At the GGA-PBEsol level, the (310) face of Zr9O2N4 (C2/m) shows a surface energy of 1.64 J/m².
At the r2SCAN+rVV10 level, the (010) surface of Pb24O23S (Amm2) shows a surface energy of 0.79 J/m².